{"compound": "N_Rh defect 1.8 Å below the Rh(100) surface", "system": "N shifts off the site during geometry optimization", "method": "BEEF-vdW on rescaled rev-vdW-DF2 geometries", "remark": "the same calculation in rev-vdW-DF2 missed its lab check on pure metals", "E_form(N_Rh) with respect to NH3(g) − 3/2 H2(g) and solid Rh [eV]": 1.69, "energy change on moving the impurity to this site from an equivalent site 3.7 Å below the surface [eV]": -1.96}
{"compound": "4H-SiC (P63mc) with N on 2.08% of the Si sites (1.0×10²¹ cm⁻³)", "system": "periodic array of neutral dopants, site beside 4 C (hexagonal), at the undoped r2SCAN lattice, site symmetry 3m, no spin-orbit coupling", "method": "HSE06 on r²SCAN geometries", "remark": "not checked against measurements; another form is close in energy, and other methods may prefer it", "calculated mean energy of the majority-spin N p level in the gap (above the valence band edge) [eV]": 0.96, "calculated bottom of the majority-spin N p level in the gap (above the valence band edge) [eV]": 0.96, "calculated top of the majority-spin N p level in the gap (above the valence band edge) [eV]": 0.96, "electron filling of the majority-spin nitrogen p level in the bandgap [%]": 100, "share on N of the majority-spin N p level in the gap [%]": 33}
{"compound": "Si2H6* on acac-precovered NiSi(111) (mixed Ni–Si termination, 1.9 acac ligands/nm²)", "system": "1.54 nm² cell, acac: acetylacetonate", "method": "rev-vdW-DF2", "remark": "this method missed its lab check on clean surfaces", "surface binding energy of the adsorbate, Eb (negative if bound) [eV]": -0.46}
{"compound": "one Cu atom on free-standing monolayer 1H-MoS2 with one S vacancy in the upper face", "system": "where it lands from above", "method": "r²SCAN+rVV10", "q_Bader(Cu) [e]": 0.11, "Hirshfeld spin moment of Cu [Bohr magnetons]": 0.11, "total magnetic moment [Bohr magnetons]": 1, "r_min(Cu–Mo) [Å]": 2.59}
{"compound": "Al(N(CH3)2)Cp adsorbed on Al/Co-terminated CoAl(110)", "method": "optB88-vdW//rev-vdW-DF2", "remark": "the same calculation in rev-vdW-DF2 missed its lab check", "energy of formation from Al(s), CH4(g), NH3(g) and H2(g) [eV]": 4.59}
{"compound": "1T-tantalum carbosulfide", "system": "DFT-r2SCAN optimised crystal structure", "method": "HSE06", "remark": "without dispersion, so weakly bound layers or chains may lie too far apart", "Fermi velocity averaged over the Fermi surface [×10⁵ m/s]": 7.64}
{"compound": "In-Ga-Zn oxide (amorphous, 2:2:1 metal atomic ratio)", "system": "Ga atom (bonded to 5 O at 1.84 to 2.24 Å), quenched sample no. 6, free of defects", "method": "LAK on r²SCAN geometries", "remark": "such values missed their lab check; a learned potential made the glass", "⁷¹Ga NMR quadrupolar coupling parameter C_Q [MHz]": 16.4}
{"compound": "Al/Ta co-substituted Pca2₁ Hf0.5Zr0.5O2 (Al on 3.12% of cation sites, Ta on 3.12% of cation sites)", "system": "zero stress, single Hf15Zr15AlTaO64 SQS, homogeneous polarization switching via the tetragonal phase", "method": "LDA", "remark": "not checked against measurements", "ferroelectric switching energy barrier [meV per formula unit]": 44.5, "energy of the switched state referenced to the as-built state, dopants staying on the same sites [meV per formula unit]": 0.6, "c-axis spontaneous polarization, half the polarization change on switching [μC/cm²]": 54.8}
{"compound": "single Mo atom on freestanding 1H-WSe2 monolayer with two adjacent Se vacancies in the top Se layer", "system": "adsorbed from above, 79-atom sheet supercell", "method": "HSE06+rVV10 on r²SCAN+rVV10 geometries", "E_HOMO vs. vacuum level on the side with the atom [eV]": -5.07, "LUMO energy relative to the vacuum level on the atom's side [eV]": -3.89}
{"compound": "interstitial O in a stack of orthorhombic Hf0.5Zr0.5O2 between W(001) electrodes with 6.0 more O per nm²", "system": "3.0 Å deep in the electrode from interface 1, areal density 7.5×10¹³ cm⁻²", "method": "LAK", "remark": "one site in one model; includes a wider rearrangement of the stack; far spins add noise; not checked against measurements", "E^f at EF of the metal electrode, vs. O2 molecules [eV]": 0.30}
{"compound": "the transition state of the gas-phase addition RuO4 + CH3OH → RuO3(CH3O)(OH)", "system": "singlet path", "method": "ωB97X-D3(BJ)", "bond-breaking H···O distance [Å]": 1.31, "MBO(H–O) for the breaking bond": 0.34, "bond-forming Ru···O distance [Å]": 2.16, "Mayer bond order of the developing ruthenium–oxygen bond": 0.58, "bond-forming H···O distance [Å]": 1.12, "Mayer bond order of the developing hydrogen–oxygen bond": 0.61}
{"compound": "Cu2O(100) with bridging OH at an areal density of 5.6/nm², standing in for copper's native oxide", "system": "dicarbonyl(cyclopentadienyl)cobalt adsorbed, 1.43 nm² supercell, gas pressure 10 Pa", "method": "transition-state theory on HSE06-D3(BJ)//r²SCAN+rVV10", "remark": "not checked against measurements", "log10 of the equilibrium fractional coverage of the molecular (non-dissociated) precursor state at 250 °C, ignoring its reactions": -5.7}
{"compound": "bare Ir(111)", "system": "surface Ir atom (bonded to 9 Ir, and to C of the adsorbate; 0.1 Å above the adsorbate-free surface's top heavy atom) beside reacted AlHMe2 (split into CH3Al (on Ir), H (on Ir) and CH3 (on Ir)), coverage 0.98 per nm²", "method": "r²SCAN on r²SCAN+rVV10 geometries", "remark": "other products may be lower", "net Bader charge of the iridium atom in the ground state [e]": 0.08, "net Bader charge of the core-ionized iridium atom, core-hole charge included [e]": -0.10}
{"compound": "gaseous C2F3O (SMILES F[C]1OC1(F)F)", "method": "ωB97M-V//ωB97X-D3(BJ)", "remark": "not checked against measurements", "EA_adiab [eV]": 2.43}
{"compound": "LuRu3B2", "space_group": "P6/mmm", "system": "DFT-r2SCAN optimised crystal structure", "method": "HSE06 + Boltzmann transport with a constant mean free path", "remark": "the same calculation in r2SCAN missed its lab check", "apparent carrier concentration from the magnitude of the mean Hall coefficient at 295 K [×10²² cm⁻³]": 4.62, "μH(295 K) per nm of mean free path [cm²/(V s)]": 1.31}
{"compound": "amorphous In-Zn oxide (In:Zn = 1:1)", "system": "Zn atom (bonded to 5 O; to 4 O without the defect; 2.14 Å from the defect) at interstitial H (charge -1; as a hydroxyl; nearest metals Zn at 2.2 Å, Zn at 2.4 Å, In at 2.6 Å, In at 2.6 Å and In at 2.7 Å)", "method": "HSE06 on r²SCAN geometries", "remark": "such values missed their lab check; a learned potential made the glass; metals trap two of the electrons, and in HSE06 such forms are almost never as stable as charge +1; includes a lasting rearrangement of the glass", "electric quadrupole interaction constant C_Q(⁶⁷Zn) [MHz]": 15.2}
{"compound": "GeSi3", "space_group": "P-4m2", "system": "magnesium at an interstitial site (Mg_{i}), alloy with an ordered atomic arrangement", "method": "r2SCAN", "remark": "may be far off, from a poor partition", "QTAIM charge of the Mg atom with the defect in the +2 charge state [e]": 1.64}
{"compound": "β-Si3N4", "space_group": "P63/m", "system": "Si on N's site next to interstitial O, charge 0, spin 1/2, on the N site with 3 Si at a mean 1.74 Å, about C1 symmetry, nucleus: N with 3 Si at 1.69 to 1.75 Å, 2.9 Å from the atom with the most spin", "method": "DD-PBE0 on HSE06 geometries", "remark": "this charge is never the stable one", "¹⁴N Fermi contact hyperfine constant [MHz]": 9.79, "dipolar hyperfine coupling T of ¹⁴N (A∥ = A_iso + 2T) [MHz]": 2.12, "¹⁴N quadrupole coupling constant e²qQ/h [MHz]": -1.80, "∫(ρ↑ − ρ↓) dV over the atom's Voronoi cell [electrons]": 0.048}
{"compound": "Mo(110), with half a layer of O in threefold hollows (2×1)", "method": "r²SCAN+rVV10", "work function [eV]": 5.18}
{"compound": "In-Ga-Zn oxide (amorphous, 1:3:6 metal atomic ratio)", "system": "O atom (bonded to 1 In, 1 Ga and 2 Zn at 1.87 to 2.47 Å), quenched sample no. 1, free of defects", "method": "r²SCAN with semicore states", "remark": "such values missed their lab check; a learned potential made the glass; the sign means little, as η is near 1", "C_Q (e²qQ/h) of ¹⁷O [MHz]": 2.99}
{"compound": "La/W-codoped HfO2 in the antipolar Pbca phase, 6.25 cation% La and 3.12 cation% W", "system": "unstressed, disorder represented by a single Hf29La2WO64 quasirandom cell", "method": "HSE06 on r²SCAN+rVV10 geometries", "remark": "not checked against measurements", "highest occupied electronic level measured from that of the polar Pca2_1 structure, with energies lined up at the anions [eV]": -0.03, "CBM relative to the polar Pca21 phase's CBM, anion-aligned [eV]": -0.06}
{"compound": "single Ge-for-Al substitution in the surface plane of RhAl(110) with mixed Al/Rh termination", "method": "r²SCAN+rVV10 on rescaled rev-vdW-DF2 geometries", "remark": "the same calculation in rev-vdW-DF2 missed its lab check on pure metals", "E_sub (Ge replacing Al, solid Ge and Al as references) [eV]": 0.40, "energy change on moving the impurity to this site from an equivalent site 4.3 Å below the surface [eV]": -1.24}
{"compound": "(100) HfF4 surface", "system": "reaction Hf(HCOO)4* → Hf vacancy + Hf(HCOO)4(g) at a top Hf atom (originally bonded to 6 F), cell area 1.52 nm²", "method": "HSE06-D3(BJ)//r²SCAN+rVV10", "remark": "not checked against measurements; a state may be metastable", "ΔE_des of the etch product [eV]": 4.28}
{"compound": "the gas-phase ligand exchange SiBr4 + AlH(CH3)2 → SiHBr3 + Al(CH3)2Br", "method": "ωB97X-D3(BJ)", "new Si–H bond length in the first product [Å]": 1.47, "Mayer's bond order for the new silicon-hydrogen bond in the first-listed product": 0.94, "Hirshfeld charge q(Si) in the first product [e]": 0.28, "Al–Br internuclear separation for the new bond in the second-listed product [Å]": 2.27, "Mayer bond order of the new Al-Br bond in the second product": 1.12, "Hirshfeld charge of the aluminum atom in the second product [e]": 0.55}
{"compound": "(111)-oriented CoSi2 with a bare surface ending in the atomic planes Si, Co, Si", "system": "N atom (bonded to 2 C and Si, and to Si of the surface) of intact adsorbed SiMe3(NMe2), adsorption density 0.91 nm⁻²", "method": "r²SCAN ΔSCF on r²SCAN+rVV10 geometries", "remark": "not checked against measurements", "N 1s BE shift from N attached to 2 C and one Si in TMSDMA vapor, after addition of the adsorbate-free substrate's work function [eV]": 1.14, "initial-state contribution to the N 1s core-level shift relative to N bonded to 2 C and Si in gas-phase SiMe3(NMe2), with the work function of the adsorbate-free surface added [eV]": 3.74, "electronic relaxation component of the N 1s core-electron binding energy (CEBE) shift from N coordinated by 2 C and one Si in gas-phase N,N-dimethyltrimethylsilylamine, corrected by adding the adsorbate-free substrate's work function [eV]": -2.60}
{"compound": "interstitial F at the Σ5 (310)[001] symmetric tilt grain boundary in L12 Al3Sc", "system": "1.89 solute atoms per nm²", "method": "LAK + Landauer transport", "remark": "the same calculation in r2SCAN missed its lab check on pure metals' clean boundaries; may not be converged", "additional specific resistance due to the solute [fΩ m²]": 0.15, "RA [fΩ m²]": 1.95, "average electron reflection coefficient [%]": 53.0, "Landauer conductance divided by cross-sectional area [×10¹⁵ S/m²]": 0.2710}
{"compound": "superlattice of alternating (110) layers of perovskite SrTiO3 and BaTiO3", "system": "1 and 1 cation planes in turn, stress-free, space group Pm, pseudocubic axes a ≤ b", "method": "PBEsol", "remark": "the same calculation in PBEsol on the r2SCAN+rVV10 structure missed its lab check", "optical dielectric constant along the a axis": 6.03, "ε∞ along b": 6.03, "optical dielectric constant along the c axis": 6.24}
{"compound": "Os2Al3", "space_group": "I4/mmm", "system": "Os on Al's site paired with one Al vacancy", "method": "r²SCAN + transition-state theory with r²SCAN vibrations", "remark": "this method missed its lab check on diffusion in compounds; its lowest form is Os vacancy plus 2 × Os on Al's site; uses lower magnetic states in which it wasn't relaxed", "log10 D_defect (cm²/s) at 300 °C, in-plane (⊥ c)": -16.2}
{"compound": "Ga/Sb co-substituted rutile TiO2 (1 Ga and 1 Sb per 8 f.u., each replacing one Ti)", "system": "Imm2 symmetry, lowest in energy of the configurations tested, zero-stress cell, axes as in ideal rutile (a ≤ b), single domain at constant strain and 0 K", "method": "LDA", "remark": "the same calculation in r2SCAN+rVV10 missed its lab check; undoped rutile TiO2 comes out much too soft", "⟨εs⟩": 110, "a-axis static dielectric constant": 109, "static dielectric constant along b": 109, "c-axis static κ": 111}
{"compound": "XeF2/H:4H-SiC(0001), with each top-layer Si bonded to a single H", "system": "coverage 1.02 per nm², reacted: split into Xe (unbound), HF (with H from the surface, unbound) and F (on Si), 2 Xe-F bonds opened", "method": "r²SCAN+rVV10", "remark": "not checked against measurements; other products may be lower", "reactive adsorption energy from the gas (negative if exothermic) [eV]": -5.93}
{"compound": "Lu/Ta co-substituted rutile TiO2 (1 Lu and 1 Ta per 8 f.u., each replacing one Ti)", "system": "space group Cm, lowest-energy configuration sampled, fully relaxed at zero pressure, a ≤ b in the parent rutile frame", "method": "PBEsol", "remark": "the same calculation in PBEsol on the r2SCAN+rVV10 structure missed its lab check; its symmetry isn't settled", "optical dielectric constant along the a axis": 6.28, "ε∞ along b": 6.28, "optical dielectric constant along the c axis": 7.31}
{"compound": "bare Mo(110) versus amorphous SiO2 with 4.1 OH per nm²", "system": "initial uptake of MoCl5 after the inhibitor 1,3-dimethylimidazol-2-ylidene (100 Pa; a full layer wherever it stays), precursor at 10 Pa", "method": "transition-state theory on optB88-vdW//r²SCAN+rVV10 (no better than guessing on published processes)", "remark": "r2SCAN+rVV10 missed its lab check on sticking probabilities; first steps on ideal surfaces, not a film's selectivity; one patch of a glass that a learned potential made; the limits are for a further step that takes 1 s or no time; the slab has a lower form; this approach missed its lab check on selectivity; uptake on Mo(110) may be too high; uptake on SiO2 may be too low", "lower limit of log_10[R_uptake(Mo(110))/R_uptake(SiO2)] at 550 °C": -3.7, "upper bound on log10 of the uptake-rate ratio, Mo(110) to SiO2, at 550 °C": 1.0}